With HSE06-D3(BJ)//r²SCAN+rVV10 with a ωB97M-V cluster correction, we obtain for the etch step (*O)3SiF + FNO(g) → (*O)2SiF2 + *ONO (FNO breaking the Si-O back bond) on a-SiO2 with 4.1 F atoms/nm² (reacting Si: initial d(Si-F) = 1.56 Å, d(Si-O) = 1.61, 1.62, 1.64 Å, 1.64 Å bond broken, 1.45 nm² supercell) (remark: not checked against measurements; one patch of a glass that a learned potential made; one site of one small amorphous model; the surface is metastable, as it has a lower form) an adsorption energy ΔE_ads of the unreacted species (more negative = more strongly bound) of -0.26 eV and an E_rxn (product minus isolated reactants) of -1.24 eV.